NiCo2MoSi5 in Cm, monoclinic, +1% uniaxial strain along [001], other dimensions held by r2SCAN => average DOS within approximately ±0.2 eV of the Fermi level 0.111 states/eV per atom, strain energy 1.303 meV per atom, σ (uniaxial, tension positive) 3.198 GPa
ordered Ba0.75Sr0.25Mg in P4/mmm, tetragonal, +3% uniaxial strain along [001] by HSE06 => average DOS within approximately ±0.2 eV of the Fermi level 0.691 states/eV per atom
Ga2Si2O7 in C2/m, monoclinic, -3.6% uniaxial strain along [001], other dimensions held by r2SCAN => average nearest-neighbor distance 1.662 angstrom, distance from silicon to the closest atom in its first coordination shell 1.578 angstrom, d_max from Si to its first coordination shell 1.621 angstrom
Sr2Rh4NiP3 in P-4m2, +2% biaxial strain in the (100) plane by HSE06 => theoretical electronic band gap 0.0 eV
Sc4Sb2AsP in P-3m1, trigonal by PBEsol => formation energy -1.2 eV per atom
In2Cu2Au7 in Immm, orthorhombic, +3% biaxial strain in the (001) plane by PBEsol => average DOS within approximately ±0.4 eV of the Fermi level 0.319 states/eV per atom, strain energy 11.81 meV per atom, average in-plane normal stress (+ tensile, − compressive) 3.122 GPa
W5Ta in C2/m, monoclinic by r2SCAN+D3(BJ)+SOC => average DOS within approximately ±0.2 eV of the Fermi level 0.327 states/eV per atom
CdSrRb2As2 in P-4m2, tetragonal by HSE06 => a-axis lattice constant 4.971 angstrom, c lattice constant 8.232 angstrom, mass density 4.252 g/cc, average nearest-neighbor distance 3.192 angstrom
Ni2PdCr in F222, orthorhombic by PBEsol => atomic volume 12 Å³ per atom
Mn2AlAu in P4/mmm by LDA => formation energy 0.0 eV per atom
CoZrAs in P4/nmm, tetragonal, on the lattice of ZrIrAs by HISS => average DOS within approximately ±0.2 eV of the Fermi level 0.249 states/eV per atom
Sn2Pt5Ag5 in Pmmm, orthorhombic by PBEsol => average DOS within approximately ±0.4 eV of the Fermi level 0.453 states/eV per atom
Co3NiCu2 in P4mm, +0.5% biaxial strain in the (001) plane by SCAN+rVV10 => average DOS within approximately ±0.2 eV of the Fermi level 0.626 states/eV per atom, spin polarization near the Fermi level -55.15 %, largest on-site spin moment 1.894 μ_B
Zn2MgS3 in C2221, orthorhombic by LDA (remark: doubtful: it includes the strain energy of another functional's geometry) => ΔE vs. I-4m2 order -0.350 meV per atom
Ni3RuCaO8 in R-3m, rhombohedral by SOGGA11 (remark: doubtful: it includes the strain energy of another functional's geometry) => formation energy -0.9 eV per atom
Cu3Rh2Mo3 in R32, rhombohedral by MACE-MPA-0 (machine-learned potential) => K0 222 GPa
Al4Nb2Lu in I4/mmm, tetragonal by MVS => average DOS within approximately ±0.2 eV of the Fermi level 0.371 states/eV per atom
FeCs2Se2O6 in R-3m, rhombohedral by B3LYP => atomic volume 19 Å³ per atom
CaTiBr5 in C2/c by r2SCAN+D3(BJ) => magnetic moment per atom 0.1 μB per atom
Zr4SnC2Sb in P-6m2, at 6 GPa by r2SCAN => volume change -3.929 %
Ni4PdIrGe4Si2 in I4mm, tetragonal, +1.6% biaxial strain in the (100) plane by PBEsol => average DOS within approximately ±0.4 eV of the Fermi level 0.490 states/eV per atom, strain energy 5.577 meV per atom, average in-plane normal stress (+ tensile, − compressive) 4.037 GPa
Pd2TiZrSi2 in R3m, rhombohedral, +0.8% biaxial strain in the (11-20) plane by r2SCAN+rVV10 (remark: doubtful) => effective mass of electrons 0.98 mₑ
Fe3CoMn2 in C2/m, -0.8% biaxial strain in the (001) plane by HSE06 (remark: doubtful: the run may have ended in a false, metastable or unconverged electronic or spin state) => magnetic moment per atom 1.9 μB per atom
Mo3W2Ta3 in Immm, orthorhombic by r2SCAN => theoretical electronic band gap 0.0 eV